formula & space group & case & method & remark & result \\
\hline
SiCl$_{2}$F$_{2}$(a) → SiCl$_{2}$F(a) + F(a) on the (110) face of CsCl-prototype RuSi terminated by both Ru and Si & - & - & harmonic transition-state theory on r2SCAN+rVV10//rev-vdW-DF2 & the same calculation in rev-vdW-DF2 missed its lab check on barriers; DFT didn't follow the whole path & log10 of the forward rate constant in s⁻¹ (200 °C) 2.2; log10 of the forward rate constant in s⁻¹ (300 °C) 3.9; log10 of the forward rate constant in s⁻¹ (400 °C) 5.1; log10 of the backward rate constant in s⁻¹ (300 °C, per site at unit coverages) -0.1; log10 of the reaction probability per collision from the gas (300 °C) -8.8 \\
TaN & P$\bar{6}$m2, no. 187 & Ag at the N position, rich limits set by the pure elements or spontaneous vacancies, ignoring other compounds & RPBE on r2SCAN geometries & not checked against measurements; may not be converged with the cell's size & solution energy (Ta-rich, Ag from bulk Ag) 9.67 eV; solution energy (N-rich, Ag from bulk Ag) 11.56 eV \\
trisilylamine adsorbed on bare amorphous InGaZnO4 & - & non-dissociative adsorption, θ = 0.86 nm⁻² & r2SCAN+rVV10 & one small patch, and a learned potential made the glass; at best metastable, as a reacted form is lower in r2SCAN+rVV10 & deformation energy of the surface 0.81 eV; deformation energy of the adsorbate 2.14 eV; interaction energy of the deformed adsorbate and surface -4.84 eV; nonlocal dispersion term of the adsorption energy -0.53 eV \\
TaSi$_{2}$ & P6$_{2}$22 & 0.2 atomic percent excess tantalum & r2SCAN + dilute-defect thermodynamics & this method missed its lab check on diffusion in compounds & effective activation energy at 300 °C of diffusion by the Si vacancy, formation plus migration (along c) 1.92 eV; effective activation energy at 300 °C of diffusion by the Ta antisite-vacancy pair, formation plus migration (along c) 1.68 eV; effective activation energy at 300 °C of diffusion by the Si interstitial, formation plus migration (along c) 5.65 eV \\
amorphous ternary oxide containing indium and gallium in a mole ratio of 1 to 5 & - & In atom (bonded to 5 O; 3.50 Å from the defect) at an O vacancy holding one H (charge -1; as H on metal; the missing O was bonded to 3 Ga; nearest metals Ga at 1.9 Å, Ga at 2.0 Å, Ga at 2.6 Å, Ga at 3.2 Å and Ga at 3.4 Å) & LAK on r2SCAN geometries & such values missed their lab check, which had only other elements; a learned potential made the glass; metals trap two of the electrons, and in HSE06 such forms are almost never as stable as charge +1 & quadrupole coupling C_Q of ¹¹⁵In -273 MHz \\
gas-phase reaction Si(CH3)2(N(CH3)2)2 + cyclo[NHSiH2NHSiH2] → Si(CH3)2(N(CH3)2)(NHSiH2NHSiH2N(CH3)2) & - & second reactant: a molecular model of a silazane ring of two Si; surface modeled: silicon nitride & ωB97M-V//ωB97X-D3(BJ) & not checked against measurements; a structure keeps a stray imaginary mode & activation enthalpy at 298 K (from separated reactants, singlet path) 40.2 kJ/mol \\
Al & Fm-3m & under [111] uniaxial tensile stress & PBEsol & past the first instability in r2SCAN & true tensile stress (at 17.5% tensile strain) 10.3 GPa; true tensile stress (at 20% tensile strain) 10.9 GPa; true tensile stress (at 22.5% tensile strain) 11.3 GPa; true tensile stress (at 25% tensile strain) 11.6 GPa; true tensile stress (at 27.5% tensile strain) 11.8 GPa; true tensile stress (at 30% tensile strain) 11.8 GPa \\
NaCl-type AlN with Sc substituting 16.7% of the cations & - & unstressed, disorder represented by a single Al$_{40}$Sc$_{8}$N$_{48}$ quasirandom cell & PBEsol & the same calculation in r2SCAN+rVV10 missed its lab check & energy relative to the wurtzite phase 134.8 meV per formula unit \\
amorphous Si$_{3}$N$_{4}$ with surface densities of 4.3 NH$_{2}$ and 4.3 NH per nm² & - & reaction Mo(cht)(CO)3 → Mo(cht)(CO)2* + CO (Mo(cht)(CO)3 = tricarbonyl(cycloheptatriene)molybdenum) at a full inhibitor layer of acetylacetone (enol) (bound by Hacac + NH2* → C5H7O2* + NH3; 3.4 per nm²), less one molecule per cell,, 1.16 nm² surface unit cell, gas-phase pressure of 10 Pa & transition-state theory on ωB97M-V//r2SCAN+rVV10 & not checked against measurements; from a constrained structure, not a true saddle; its edge-sharing tetrahedra may be unusually reactive; one patch of a glass that a learned potential made; the separated products may be too high; the slab has a lower form; with estimated vibrations & log10 of the net rate per site in s⁻¹, ignoring competing reactions (150 °C) -25.8; log10 of the net rate per site in s⁻¹, ignoring competing reactions (250 °C) -21.2; log10 of the net rate per site in s⁻¹, ignoring competing reactions (350 °C) -18.1 \\
the gas-phase reaction Ti(NMe2)(OiPr)3 → Ti(OiPr)3 + NMe2 & - & - & PBE0-D3(BJ) & not checked against measurements & bond dissociation enthalpy at 298 K 289.7 kJ/mol; reaction entropy at 298 K and 1 bar 223 J/(mol K) \\
amorphous Al$_{2}$O$_{3}$ surface bearing 7.2 OH groups per nm² & - & Mo(CO)6 adsorbed on a full inhibitor layer of methanesulfonic acid (bound by MeSO3H + OH* → CH3SO3* + H2O; 3.6 per nm²), less one molecule per cell,, cell footprint 1.11 nm² & transition-state theory on rev-vdW-DF2//r2SCAN+rVV10 & not checked against measurements; one patch of a glass that a learned potential made; the slab has a lower form; with estimated vibrations & Arrhenius activation energy of molecular desorption (250 °C) 0.40 eV; log10 of the rate constant of molecular desorption in s⁻¹ (150 °C) 11.6; log10 of the rate constant of molecular desorption in s⁻¹ (250 °C) 12.5 \\
monoclinic HfO$_{2}$ & - & vacancy–W defect pair (VO–WHf), global-minimum configuration found for each charge state & r2SCAN & the supercell may bias an open shell's anisotropy; not checked against measurements & slope of the formation energy with tensile biaxial strain in the (001) plane (charge +1, Fermi level at the valence band top) 118 meV/%; slope of the formation energy with tensile strain under uniaxial stress along [100] (charge +1, Fermi level at the valence band top) 59 meV/% \\
Cu (111), bare & - & reaction HfCl4 → HfCl3* + Cl* at a full inhibitor layer of 3-hexyne (bound by hexyne → C6H9* + ½ H2; 2.7 per nm²), cell footprint 1.48 nm² & r2SCAN+rVV10 & the inhibitors move aside, over an unknown barrier & reacting Hf-Cl distance at the transition state 3.48 Å; reacting Cl-Cu distance at the transition state 2.57 Å \\
amorphous In-Ga oxide (In:Ga = 1:2) & - & Ga atom (bonded to 5 O; to 6 O without the defect; 3.05 Å from the defect) at interstitial H (charge -1; as a hydroxyl; nearest metals In at 2.6 Å, In at 2.7 Å, Ga at 2.9 Å, Ga at 3.0 Å and Ga at 3.2 Å) & r2SCAN & not checked against measurements; a learned potential made the glass; metals trap two of the electrons, and in HSE06 such forms are almost never as stable as charge +1; includes a lasting rearrangement of the glass; without the cell's charged background, about 0.2 eV higher per unit of positive charge; with the core hole its sign may differ & initial-state Ga 1s binding-energy shift (relative to its element's mean in the defect-free film) -0.05 eV; initial-state Ga 1s binding-energy shift (relative to the same atom without the defect) 0.05 eV \\
gaseous GaHEt⁻ & - & anion of: ethylhydridogallium & ωB97M-V//ωB97X-D3(BJ) & - & ground-state spin multiplicity 1 \\
α-quartz SiO$_{2}$(0001) surface with 9.7 F atoms/nm² & - & etch step (*O)SiF3 + HF(g) + HF(g) → *OH + HF(g) + SiF4(g) (HF breaking the last Si-O back bond, with a second HF as the proton's relay; once the site has reacted with 1 HF), computational cell spanning 1.44 nm² in the surface plane & r2SCAN+rVV10 & a lower adsorbed state, with the proton already passed, may exist & zero-point correction to the co-adsorption energy of both molecules before reaction 0.14 eV \\
filled β-Mn-type Mo$_{3}$Pd$_{2}$N & - & DFT-r2SCAN optimised crystal structure & LAK & - & product ρλ of resistivity and mean free path (constant mean free path) 53.2 ×10⁻¹⁶ Ω m² \\
an isolated pair of neutral Pd and Cd atoms & - & lowest electronic state found, relative to the separate atoms & scalar-relativistic ωB97M-V & not checked against measurements & interaction energy (2.4 Å apart) -0.666 eV \\
Ru in place of one Si atom 4.5 Å below the Mo/Si-terminated tetragonal MoSi2(110) surface & - & - & BEEF-vdW on rescaled rev-vdW-DF2 geometries & the same calculation in rev-vdW-DF2 missed its lab check on pure metals & substitution energy (Ru taken from solid Ru, Si returned to solid Si) 3.13 eV \\
Al(CH$_{2}$CHCH$_{2}$)(C$_{2}$H$_{5}$) on the Al/Rh-terminated (110) surface of RhAl & - & - & r2SCAN+rVV10//rev-vdW-DF2 & the same calculation in rev-vdW-DF2 missed its lab check; a bond is so stretched that an adsorbate may be little more than its pieces & formation energy (against Al(s), CH4(g) and H2(g)) 2.57 eV \\
Si at the symmetric (11-22)[1-100] tilt GB in Ru (hcp) & - & Ru-site substitution, solute areal density 1.06 nm⁻² & LAK + Landauer transport & the same calculation in r2SCAN missed its lab check on pure metals' clean boundaries; may not be converged & specific resistance added to the clean boundary's 0.089 fΩ m²; specific resistance 0.482 fΩ m²; mean electron reflection probability 44.8 %; Landauer conductance per area 0.9295 ×10¹⁵ S/m² \\
gas-phase insertion SiH(N(CH3)2)3 + SiH2 → CH3N(CH3)Si(N(CH3)2)(SiH3)N(CH3)CH3 & - & - & transition-state theory with Eckart tunneling on ωB97M-V//ωB97X-D3(BJ) & this method missed its lab check on rates; in ωB97M-V at 300 °C it's limited by collisions, so only an upper bound; overstated, as the saddle lies below the reactants; may be far slower at low pressure & log10 of the reaction probability per collision (100 °C, high-pressure limit) 0.0; log10 of the reaction probability per collision (200 °C, high-pressure limit) 0.0; log10 of the reaction probability per collision (300 °C, high-pressure limit) 0.0; log10 of the reaction probability per collision (400 °C, high-pressure limit) -0.2 \\
ZnTe & F-43m & antiphase boundary on (110), after sliding sideways from the ideal structure, under 2% compressive biaxial strain in the plane & r2SCAN & not checked against measurements & fault energy 1247 mJ/m² \\
wurtzite AlN & - & B interstitial defect (B$_{i}$), in the q = +1 charge state & PBEsol (partly with r2SCAN force constants) + T-matrix & not checked against measurements; the defect's scattering is probably a little low; a weak resonance can come from the cell's size & resonant phonon-scattering frequency 4.9 THz \\
O vacancy with added S near the amorphous SiO$_{2}$/amorphous InGaZnO$_{4}$ interface (model 2) & - & 0.4 Å from interface 1 on the amorphous SiO$_{2}$ side & HISS & one site in one model; includes a wider rearrangement of the stack; not checked against measurements & binding energy (positive if bound) relative to a free S atom (charge +2 before and after) 3.21 eV; binding energy (positive if bound) relative to a free S atom (charge +1 before and after) 3.63 eV; binding energy (positive if bound) relative to a free S atom (charge 0 before and after) 4.35 eV; binding energy (positive if bound) relative to a free S atom (Fermi level at the VBM of amorphous InGaZnO4) 4.91 eV; binding energy (positive if bound) relative to a free S atom (Fermi level at mid-gap of amorphous InGaZnO4) 3.68 eV; binding energy (positive if bound) relative to a free S atom (Fermi level at the CBM of amorphous InGaZnO4) 4.35 eV \\
amorphous In-Ga-Zn oxide (In:Ga:Zn = 10:1:1) & - & In atom (bonded to 6 O; 2.59 Å from the defect) at an O vacancy holding one H (charge +1; as H on metal; the missing O was bonded to 4 In; nearest metals In at 2.1 Å, In at 2.2 Å, In at 2.3 Å, In at 2.6 Å and In at 3.5 Å) & r2SCAN & not checked against measurements; a learned potential made the glass; without the cell's charged background, about 0.2 eV higher per unit of positive charge; with the core hole its sign may differ & initial-state In 1s binding-energy shift (relative to its element's mean in the defect-free film) -0.18 eV; initial-state In 1s binding-energy shift (relative to the same atom without the defect) -0.17 eV \\
the reaction CH2NH2* → CH2NH* + H* on Al-terminated θ-CuAl2(001) & - & - & harmonic transition-state theory on RPBE//rev-vdW-DF2 & - & log10 of the forward rate constant in s⁻¹ (200 °C) 3.8; log10 of the forward rate constant in s⁻¹ (300 °C) 5.4; log10 of the forward rate constant in s⁻¹ (400 °C) 6.5; log10 of the backward rate constant in s⁻¹ (300 °C, per site at unit coverages) 0.8 \\
clean (100)-oriented TiN surface & - & bis(cyclopentadienyl)ruthenium adsorbed on a full inhibitor layer of ethanol (bound by EtOH → C2H5O* + ½ H2; 6.7 per nm²), 1.78 nm² surface unit cell, gas-phase pressure of 10 Pa & transition-state theory on optB88-vdW//r2SCAN+rVV10 & not checked against measurements; with estimated vibrations & log10 of the equilibrium fractional coverage by the intact molecule, ignoring reactions (250 °C) -7.3 \\
reaction Mo(CH2CHCH2)Cp(CO)2(g) + 4 N2H4(g) → Mo(s) + 8 HCN(g) + 2 CO(g) + 9 H2(g) & - & - & ωB97M-V with measured sublimation enthalpies & this method missed its lab check & reaction enthalpy at 298 K 6.83 eV \\
0.25 ML O(fcc)/Ir(111)-(2×2) & - & Zn atom (in C2H5Zn; bonded to C, and to 3 Ir of the surface) of reacted ZnEt2 (split into C2H5Zn (on Ir) and C2H5 (on Ir)), adsorbed at an areal density of 0.98/nm² & PBEsol ΔSCF on r2SCAN+rVV10 geometries & not checked against measurements; other products may be lower & core-level Zn 2p3/2 binding-energy shift (relative to Zn bonded to 2 C in gaseous ZnEt2, after adding the adsorbate-free surface's work function) -1.73 eV \\
diamond cubic Si & - & F–Au defect pair (F$_{i}$–Au$_{Si}$), net magnetization 2 μB (q = 0), 1 μB (q = -1) & HISS & it has rearranged away from the named sites; the spin is unsure; this method missed its lab check & transition level above valence band (0/-1) 1.08 eV; transition level below conduction band (0/-1) 0.35 eV \\
crystalline LaCl$_{3}$ & P63/m & etch reaction LaCl3(s) + CH4(g) → LaCl2(CH3)(g) + HCl(g) & ωB97M-V//r2SCAN+rVV10 & only r2SCAN+rVV10 has a lab check's verdict & overall reaction energy per atom removed 6.53 eV \\